Calculated properties

Task: estimate the revTPSS result for Ga2Al2PN3 in No. 42 (remark: doubtful: it includes the strain energy of another functional's geometry).
Answer: excess enthalpy over a mechanical mixture of P-4m2 GaAlP2 and P-4m2 GaAlN2 168.3 meV atom⁻¹